First-principles data

When Cs2HgGePo4 in I-42m is calculated with r²SCAN with spin-orbit coupling, the E_inv (r2SCAN, negative for inverted bands) is 0.76 eV. We ran r²SCAN with spin-orbit coupling on La2Co2O3Se2 in I4/mmm (spins: c) and found that its E_inv (r2SCAN, negative for inverted bands) is 0.86 eV. When half-Heusler CaAuBi is calculated with r²SCAN with spin-orbit coupling, the E_inv (r2SCAN, negative for inverted bands) is -2.38 eV. We ran r²SCAN with spin-orbit coupling on the sodium manganese antimonide NaMnSb in P4/nmm (spins: c) and found that its E_inv (r2SCAN, negative for inverted bands) is 1.24 eV. When Tl2PbTe2 in R-3m is calculated with r²SCAN with spin-orbit coupling, the E_inv (r2SCAN, negative for inverted bands) is -0.17 eV. When chalcopyrite TlAgSe2 in I-42d is calculated with r²SCAN with spin-orbit coupling, the E_inv (r2SCAN, negative for inverted bands) is -0.52 eV. When Cs3PtI in Pm-3m is calculated with r²SCAN with spin-orbit coupling, the E_inv (r2SCAN, negative for inverted bands) is 0.65 eV. We ran r²SCAN with spin-orbit coupling on the rubidium palladium chloride RbPdCl3 in Pm-3m (spins: c) and found that its E_inv (r2SCAN, negative for inverted bands) is 1.11 eV.